Computed values

Q: What does LAK on r2SCAN geometries give for the O atom (of those within 4 Å) whose 1s level changes most at an O vacancy holding one H (charge +1) in amorphous indium gallium zinc oxide with an atomic ratio of In:Ga:Zn = 2:1:1 (remark: such values missed their lab check; a learned potential made the glass; some sites include a lasting rearrangement of the glass)?
A: The mean magnitude of the ¹⁷O quadrupolar coupling constant C_Q over the 5 sites coordinated by 3 In and 1 Ga is 2.11 MHz.

Q: What does HSE06 on r2SCAN geometries give for the O atom (of those within 4 Å) whose 1s level changes most at an O vacancy (charge 0) in amorphous In-Ga-Zn oxide (In:Ga:Zn = 5:1:6) (remark: such values missed their lab check; a learned potential made the glass; some sites may ionize in a larger cell; some sites include a lasting rearrangement of the glass)?
A: The mean magnitude of the ¹⁷O quadrupolar coupling constant C_Q over the 5 sites coordinated by 1 In and 3 Zn is 2.80 MHz.

Task: estimate the HSE06 on r2SCAN geometries result for a hydroxyl's O at interstitial H (charge +1) in amorphous indium gallium zinc oxide with an atomic ratio of In:Ga:Zn = 1:1:2 (remark: such values missed their lab check; a learned potential made the glass; some sites include a lasting rearrangement of the glass).
Answer: average absolute ¹⁷O quadrupole coupling constant C_Q for 34 sites 5.56 MHz, smallest absolute ¹⁷O quadrupole coupling constant C_Q among 34 sites 2.65 MHz, ¹⁷O C_Q magnitude (max of 34 sites) 7.83 MHz, SD (1σ) of abs(C_Q) for ¹⁷O over 34 sites 1.20 MHz and mean magnitude of the ¹⁷O quadrupolar coupling constant C_Q over the 7 sites coordinated by 2 In and 1 Zn 5.36 MHz

Q: What does LAK on r2SCAN geometries give for the O atom (of those within 4 Å) whose 1s level changes most at an O vacancy (charge 0) in amorphous indium gallium zinc oxide with an atomic ratio of In:Ga:Zn = 1:2:1 (remark: such values missed their lab check; a learned potential made the glass; some sites include a lasting rearrangement of the glass)?
A: The average absolute ¹⁷O quadrupole coupling constant C_Q for 32 sites is 4.61 MHz, the smallest absolute ¹⁷O quadrupole coupling constant C_Q among 32 sites is 1.66 MHz, the ¹⁷O C_Q magnitude (max of 32 sites) is 6.97 MHz, the SD (1σ) of abs(C_Q) for ¹⁷O over 32 sites is 1.25 MHz, the mean magnitude of the ¹⁷O quadrupolar coupling constant C_Q over the 7 sites coordinated by 2 Ga and 1 Zn is 5.14 MHz and the mean magnitude of the ¹⁷O quadrupolar coupling constant C_Q over the 3 sites coordinated by 2 In and 1 Ga is 4.71 MHz.

Q: What does HSE06 on r2SCAN geometries give for a hydroxyl's O at interstitial H (charge +1) in InGaZnO4 in a low-density amorphous state at 5.24 g/cm³ (remark: such values missed their lab check; a learned potential made the glass; some sites aren't minima in HSE06; some sites include a lasting rearrangement of the glass)?
A: The average absolute ¹⁷O quadrupole coupling constant C_Q for 36 sites is 6.38 MHz, the smallest absolute ¹⁷O quadrupole coupling constant C_Q among 36 sites is 4.94 MHz, the ¹⁷O C_Q magnitude (max of 36 sites) is 7.75 MHz and the SD (1σ) of abs(C_Q) for ¹⁷O over 36 sites is 0.76 MHz.